Computed values

Li4CaSb2 (R-3m) by PBEsol => atomic volume 21.2 Å3/atom
Ru2GeGa (P4/mmm) by LDA => N(E) within ~0.2 eV of E_F 0.556 states/eV per atom, average band velocity magnitude at E_F 4.796 10⁵ m/s
CdInGaSe2Te2 (C2) by r²SCAN => formation energy from the elements -0.61 eV atom⁻¹
ordered LaTlS0.5Se1.5 (P3m1) by r²SCAN => ρ_calc 6.260 g/cm³, average nearest-neighbour interatomic distance 3.068 Å, lattice parameter a 4.369 Å, lattice parameter c 15.34 Å, average distance from the La site to its 6 nearest neighbors 2.994 Å
Ag2ZnGeTe4 (I-4) by HSE06 => calculated E_gap 0.87 eV
In4AlGaAs4Sb2 (P1) by r²SCAN => formation energy from the elements -0.35 eV atom⁻¹
ordered Si0.5Sn0.25Ge0.25 (Cc), +2% uniaxial strain along [001], other dimensions held by LDA => strain energy 4.216 meV atom⁻¹, stress along the uniaxial loading direction (positive for tension) 2.896 GPa
CsKC8N6 (Cm) by r²SCAN (remark: doubtful: two programs disagree under PBEsol) => lattice parameter c 4.081 Å, mean nearest-neighbour (NN) distance of potassium for a coordination number of 7 2.955 Å
VAl3 (Pm-3m), at 12 GPa by MACE-MPA-0 (machine-learned potential) => atomic volume 13.6 Å3/atom
SrPbMo2O8 (I-4) by vdW-DF-cx (remark: doubtful: it includes the strain energy of another functional's geometry) => E_mix (ref. PbMoO4 and SrMoO4, both I41/a) -0.315 meV atom⁻¹
Mg4ZnSe5 (R3m) by SevenNet-l3i5 (machine-learned potential) => atomic volume 26.4 Å3/atom
ordered Hf0.5Zr0.5Si0.5Ge0.5O4 (I-4m2) by MACE-MPA-0 (machine-learned potential) => B_0 198 GPa